Simulation summary

r2SCAN+rVV10 predicts that F-substituted α-cristobalite SiO2(101) (4.9 F/nm² before substitution, 2.5 O/nm² removed, 2 F added per O removed) (1.63 nm² cell) (remark: from a provisional projection) has a bond-averaged F-Si ICOHP for added F atoms with Si coordination number 1 of -9.09 eV and a mean BO(F–Si) by ICOBI, added F bonded to 1 Si of 0.67.